DFT results

When 2H-MoSe2 (P63/mmc) with P on 2.08% of the Se sites (6.7×10²⁰ cm⁻³) (bulk layered crystal, periodic array of neutral dopants, at the undoped r2SCAN+rVV10 lattice, no spin-orbit coupling) is calculated with HSE06 on r²SCAN+rVV10 geometries (remark: not checked against measurements), the energy of the conduction valley at 0.25 of the way from K to H relative to the band edge (undoped host) is 0.170 eV, the change on doping in the energy of the conduction valley at 0.25 of the way from K to H relative to the band edge is -0.023 eV, the depth of the valence valley at K below the valence band edge (undoped host) is 0.272 eV and the change on doping in the depth of the valence valley at K below the valence band edge is 0.145 eV.
We ran DFT-r2SCAN on Ca_{Nb} in trigonal Nb2N (P-31m, trigonal) and found that its Bader charge of Ca is 1.19 e, its magnetic moment of Ca is 0 μB, its relaxation volume is 5.3 Å³ and its shortest Ca-N distance is 2.27 Å.